DFT (PBEsol) predicts that CoInIrTi (space group F-43m, No. 216) has a lowest optical phonon at the zone centre (negative if imaginary) of 160.8 cm⁻¹.

rVV10 gives PH2F3 (space group Cmcm) (at 1 GPa) a lowest optical phonon at the zone centre (negative if imaginary) of -38.30 cm⁻¹.

r2SCAN+D3(BJ) predicts that Sb2Se2Te (space group R-3m, No. 166) (applied [11-20]–[0001] shear of +1.5%) has a lowest optical phonon at the zone centre (negative if imaginary) of 46.76 cm⁻¹.

DFT-LDA gives B2NP (space group R3m, No. 160) a lowest optical phonon at the zone centre (negative if imaginary) of 294.4 cm⁻¹.

rVV10 predicts that GaClBrI (space group P21/m) has a lowest optical phonon at the zone centre (negative if imaginary) of 17.20 cm⁻¹.

r2SCAN meta-GGA gives Ba3TiSn2O9 (space group P-3m1) a lowest optical phonon at the zone centre (negative if imaginary) of 99.19 cm⁻¹, a mean lattice thermal conductivity at 300 K of 6.854 W/(m K), a lattice thermal conductivity across the c axis at 300 K of 6.817 W/(m K), a lattice thermal conductivity along the c axis at 300 K of 6.926 W/(m K) and a mean lattice thermal conductivity at 300 K with a single isotope of each element of 6.900 W/(m K).

HSE06 hybrid DFT gives CdIn2N4Si (space group I-42m, No. 121) (at 10 gigapascals) a lowest optical phonon at the zone centre (negative if imaginary) of 125.8 cm⁻¹.

r2SCAN+D3(BJ) predicts that C2MgN2S2 (space group P21/c) (on the lattice of C2HgN2S2) has a lowest optical phonon at the zone centre (negative if imaginary) of -45.88 cm⁻¹.